At the HSE06-D3(BJ)//r2SCAN+rVV10 with a ωB97M-V cluster correction level, the reaction GeCl2(g) + H* → GeHCl2* (insertion in a surface bond) at a surface Ge atom next to Si on hydrogen-terminated Si(001)-2×1 surface (2.36 nm² cell) (remark: not checked against measurements) shows an E_act (adsorbed reactants → TS) of 1.32 eV, a saddle-point energy relative to the reactant asymptote of 0.71 eV, a barrier ΔE‡ to the back reaction of 1.78 eV and a largest energy rise from any state to any later state along the reaction coordinate of 1.32 eV. At the r2SCAN+rVV10 level, the reaction SiMe3(NEt2) → SiMe3* + NEt2* (SiMe3(NEt2) = (diethylamino)trimethylsilane) on bare W(110) (1.13 nm² cell) (remark: this method missed its lab check on barriers) shows a surface reaction barrier starting from the adsorbed state of 0.65 eV and a ΔE‡ relative to the separated reactants of -0.53 eV. According to r2SCAN+rVV10, the reaction O-H* + MoO2Cl2 → O-MoOCl2(OH)* on a-Ta₂O₅ slab with 4.7 surface OH per nm² (1.27 nm² cell) (remark: this method missed its lab check on barriers; a lower path may exist; a proton moves first, over the path's highest saddle; includes a surface proton's move; one patch of a glass that a learned potential made; other bonds change too; the slab has a lower form) has a surface reaction barrier starting from the adsorbed state of 0.13 eV. According to RPBE//r2SCAN+rVV10, the etch step (*Ge)(*GeH)2GeH + MeOH(g) → (*Ge)(*GeH)2Ge(OCH3) + H2(g) (MeOH replacing H) on H-terminated Ge(110) (one H per surface Ge atom) (1.36 nm² cell) (remark: r2SCAN+rVV10 missed its lab check on barriers) has an E_act (adsorbed reactants → TS) of 1.89 eV, a saddle-point energy relative to the separated-reactant asymptote of 1.98 eV, a reverse activation energy relative to the adsorbed products of 1.82 eV and an overall reaction barrier, taken as the greatest climb from any state to a later one on the energy profile including desorption of 1.98 eV. At the r2SCAN+rVV10 level, the reaction Mo(CO)5* + H2 → Mo(CO)5(H2) (which leaves the surface) on a-TiO₂ (4.1 OH nm⁻²) with adsorbed Mo(CO)₅ formed from Mo(CO)₆ by release of CO (1.46 nm² cell) (remark: not checked against measurements; one patch of a glass that a learned potential made) shows a surface reaction barrier starting from the adsorbed state of 0.74 eV, a ΔE‡ relative to the separated reactants of 0.67 eV, a reaction energy to the adsorbed products, relative to the separated reactants of 0.17 eV, an E(separated products) − E(separated reactants) of 0.88 eV and a desorption energy of the gaseous by-product of 0.71 eV. According to ωB97M-V//r2SCAN+rVV10, the reaction H* + H* → H2(g) (recombinative desorption; both atoms leave one Ge atom) with both atoms from the first of two neighbouring top atoms that aren't dimerised (GeH-H and GeH-H) on H-covered Si(001)-2×1 (2.36 nm² cell) (remark: r2SCAN+rVV10 missed its lab check on barriers) has an activation energy of 1.80 eV and a reverse activation energy from the adsorbed products of 0.52 eV. At the r2SCAN+rVV10 level, the reaction SiH2Cl* → SiHCl* + H* (decomposition of an adsorbed fragment; the group's H moves to a surface Si atom that is three or more bonds from its site, and its Si atom bonds to a surface Si atom that is two bonds from its site) at the two atoms of one dimer (Si-SiH2Cl and Si-Cl) on otherwise clean silicon (001) surface with 2×1 periodicity and a single carbon atom immediately below the reaction site (2.36 nm² cell) (remark: this method missed its lab check on barriers) shows an activation energy of 0.99 eV. According to RPBE//r2SCAN+rVV10, the reaction IiPr → C9H15N2* + H* (by C-H scission; IiPr = 1,3-diisopropylimidazol-2-ylidene) on bare Mo(110) (1.12 nm² cell) (remark: r2SCAN+rVV10 missed its lab check on barriers) has a surface reaction barrier starting from the adsorbed state of 0.81 eV and a ΔE‡ relative to the separated reactants of -0.29 eV. At the HSE06-D3(BJ)//r2SCAN+rVV10 level, the reaction NH2* + toluidine → C7H8N* + NH3 (toluidine = p-toluidine) on amorphous Si₃N₄ film surface with NH₂ and NH site densities of 4.3 and 4.3 nm⁻², respectively (1.16 nm² cell) (remark: r2SCAN+rVV10 missed its lab check on barriers; crowded by its periodic images; its edge-sharing tetrahedra may be unusually reactive; one patch of a glass that a learned potential made; the slab has a lower form) shows a surface reaction barrier starting from the adsorbed state of 1.81 eV and a ΔE‡ relative to the separated reactants of 0.80 eV. According to rev-vdW-DF2//r2SCAN+rVV10, the reaction OH* + H2 → H* + H2O on wurtzite CoO(0001) with 5.7 bridging OH per nm² (a model of native cobalt oxide) (1.40 nm² cell) (remark: r2SCAN+rVV10 missed its lab check on barriers; this method nearly closes the oxide's gap) has a surface reaction barrier starting from the adsorbed state of 0.29 eV and a ΔE‡ relative to the separated reactants of 0.24 eV. At the RPBE//r2SCAN+rVV10 level, the reaction O-SiHCl2* + H → O-SiCl2* + H2 (hydrogen abstraction by a radical; following O-H* + SiHCl3 → O-SiHCl2* + HCl; the grafted Si is bonded to one O of the surface) on α-cristobalite SiO2(101) with 4.9 single silanols per nm² (1.63 nm² cell) (remark: not checked against measurements) shows an E_act (adsorbed reactants → TS) of 0.08 eV, a saddle-point energy relative to the reactant asymptote of 0.10 eV, a reverse activation energy relative to the adsorbed products of 0.76 eV and an overall barrier for reaction and desorption, taken as the largest uphill energy difference from any earlier to any later state of 0.10 eV. At the rev-vdW-DF2//r2SCAN+rVV10 level, the reaction AsH3(g) → AsH2* + H* (dissociative adsorption) at the two atoms of one dimer (bare Ge and bare Ge) on clean Ge₀.₈₇₅Sn₀.₁₂₅(001)-(2×1) strained to Ge (−1.9%) (2.56 nm² cell) (remark: r2SCAN+rVV10 missed its lab check on barriers; one random arrangement of the alloy) shows a barrier height referenced to the adsorbed state of 0.74 eV, a ΔETS with reactants at infinite separation as reference of 0.15 eV and a ΔE‡_rev of 1.49 eV. According to ωB97M-V//r2SCAN+rVV10, the reaction C3H9OSi* + H2 → C3H10OSi + H* at a full inhibitor layer of chlorotrimethylsilane (bound by SiMe3Cl + H* → SiC3H9* + HCl; 2.7 per nm²) on amorphous Al2O3 with 7.2 OH per nm² (1.11 nm² cell) (remark: r2SCAN+rVV10 missed its lab check on layers' densities and losses; one patch of a glass that a learned potential made; the slab has a lower form) has a surface reaction barrier starting from the adsorbed state of 1.80 eV and a ΔE‡ relative to the separated reactants of 1.73 eV. According to rev-vdW-DF2 on r2SCAN+rVV10 geometries, the reaction P-O + NH3 → P-NH2 + H-O of one molecule with one P-O bond in borophosphosilicate glass with three B and two P to 14 Si (modelled as Si28B6P4O75) (at one 1.58 Å bond picked for a low transition state and for a low product, with the attacked P bonded to 4 O, and the leaving O to 1 P and 1 Si at an angle of 122° to the bond) (remark: barely checked against measurements; the glass is a bond-switching model; other bonds change too; probably about 0.2 eV too low, to judge by coupled cluster on molecules; includes the molecule's move from another atom, where it may react more easily) has an energy barrier relative to the most stable pre-reaction complex at the bond of 1.72 eV. According to HSE06-D3(BJ)//r2SCAN+rVV10, the reaction Ru(tmm)(CO)3 → Ru(tmm)(CO)2* + CO (Ru(tmm)(CO)3 = tricarbonyl(trimethylenemethane)ruthenium) on AlN(0001) with 3/4 ML NH₂ and 1/4 ML NH₃ on the top-layer Al atoms (1.00 nm² cell) (remark: r2SCAN+rVV10 missed its lab check on barriers; the polar slab has an unscreened field; the saddle may be that of another motion) has a surface reaction barrier starting from the adsorbed state of 1.92 eV and a ΔE‡ relative to the separated reactants of 1.38 eV. At the rev-vdW-DF2//r2SCAN+rVV10 level, the reaction MoO2Br2 → MoO2Br* + Br* on native oxide of tungsten, modeled as amorphous WO₃ with 4.1 OH per nm² (1.46 nm² cell) (remark: r2SCAN+rVV10 missed its lab check on barriers; a lower path may exist; a structure isn't fully relaxed; one patch of a glass that a learned potential made; the saddle may be that of another motion) shows a surface reaction barrier starting from the adsorbed state of 0.37 eV and a ΔE‡ relative to the separated reactants of -0.22 eV. According to r2SCAN on r2SCAN+rVV10 geometries, the reaction Si-H + HF → Si-F + H2 of one molecule with one Si-H bond in Si₄₄N₆₂H₂₆ supercell representing amorphous SiN:H with 20 at% H (at one 1.47 Å bond picked as typical, with the attacked Si bonded to H at 1.47, N at 1.72, N at 1.75 and N at 1.85 Å, and the leaving H to 1 Si) (remark: barely checked against measurements; the glass is a bond-switching model; other bonds change too; probably about 0.2 eV too low, to judge by coupled cluster on molecules) has an energy barrier relative to the most stable pre-reaction complex at the bond of 1.40 eV. According to r2SCAN+rVV10, the etch step *Hf + *OH + HCl(g) + H2O(g) → *Hf-Cl + H2O(g) + H2O(g) (HCl turning OH into H2O, with H2O as the proton's relay) on hydroxyl-terminated m-HfO₂(1̄11) with 2.3 terminal and 2.3 bridging OH groups per nm² (1.31 nm² cell) (remark: not checked against measurements; no saddle was found; the barrier from the intact adsorbed state is unknown) has a ΔE‡ relative to the initial state of 0.00 eV. At the r2SCAN+rVV10 level, the etch step *NH + HCl(g) → Cl (on 1 Zr) + *NH-H (HCl splitting its H-Cl bond; once the site has reacted with 1 HCl) on pristine ZrN(100) surface (1.36 nm² cell) (remark: not checked against measurements; a barrierless path may exist) shows an E(TS) − E(adsorbed state) of 0.41 eV, a saddle-point energy relative to the separated reactants of -0.31 eV and an activation barrier in the reverse direction of 1.98 eV. At the RPBE//r2SCAN+rVV10 level, the etch step CH3Cl(g) → CH3 (on 3 Ru) + Cl (on 3 Ru) (CH3Cl breaking its C-Cl bond) on bare Ru(0001) (1.01 nm² cell) (remark: not checked against measurements) shows an E(TS) − E(adsorbed state) of 0.96 eV, a saddle-point energy relative to the separated reactants of 1.00 eV, an activation barrier in the reverse direction of 2.44 eV and a maximum energy climb along the reaction path, from any state to a later one of 1.00 eV. According to rev-vdW-DF2//r2SCAN+rVV10, the reaction tBuCOOH → O2CtBu* + H* (by O-H scission; tBuCOOH = pivalic acid) on clean Cu(111) (0.88 nm² cell) (remark: r2SCAN+rVV10 missed its lab check on barriers) has a surface reaction barrier starting from the adsorbed state of 0.72 eV and a ΔE‡ relative to the separated reactants of 0.13 eV. According to ωB97M-V//r2SCAN+rVV10, the ligand transfer F* + Hhfac → hfac* + HF, which hands hfac to a top Mg atom (originally bonded to 5 F) on (110) MgF₂ surface (1.58 nm² cell) (remark: r2SCAN+rVV10 missed its lab check on barriers; a lower path may exist; the products lie above the transition state; the saddle covers only part of the step) has a ΔE‡ relative to the initial state of 0.40 eV and a saddle-point energy relative to the separated reactants of -0.95 eV. According to optB88-vdW//r2SCAN+rVV10, the reaction Mo(CO)5* + H2 → Mo(CO)5(H2) (which leaves the surface) on amorphous MoO3 with 4.1 OH per nm² (a model of molybdenum's native oxide), carrying the product of Mo(CO)6 → Mo(CO)5* + CO (1.46 nm² cell) (remark: not checked against measurements; from a constrained structure, not a true saddle; one patch of a glass that a learned potential made; the precursor's own reaction is doubtful) has a surface reaction barrier starting from the adsorbed state of 0.68 eV and a ΔE‡ relative to the separated reactants of 0.53 eV. At the HSE06-D3(BJ)//r2SCAN+rVV10 level, the reaction O-H* + Ru(PhEt)(Et-chd) → O-Ru(Et-chd)(PhEt·H)* (Ru(PhEt)(Et-chd) = (1-ethyl-1,4-cyclohexadiene)(ethylbenzene)ruthenium) on hydroxylated monoclinic ZrO₂ (1̄11) surface with a bridging OH density of 4.5 nm⁻² (1.33 nm² cell) (remark: r2SCAN+rVV10 missed its lab check on barriers; a higher saddle may lie on the way; a lower path may exist) shows a surface reaction barrier starting from the adsorbed state of 2.24 eV and a ΔE‡ relative to the separated reactants of 0.89 eV.